4H-silicon carbide, interstitial B, 4H polytype, charge +1, no free-carrier scattering, 1e20 defects/cm³, averaged over directions; r²SCAN + T-matrix and Boltzmann transport (remark: this method missed its lab check on dopants that give free carriers; the defect's scattering is probably a little low); lattice thermal conductivity at 200 K 523 W/(m K); lattice thermal conductivity at 400 K 184 W/(m K); lattice thermal conductivity at 600 K 117 W/(m K)